{"compound": "Zn_Si in Mo3Si(110) (Si termination, depth 3.2 Å)", "method": "r2SCAN+rVV10 on rescaled rev-vdW-DF2 geometries", "remark": "the same calculation in rev-vdW-DF2 missed its lab check on pure metals", "ΔE_sub (Zn from Zn(s), Si to Si(s)) [eV]": 1.12}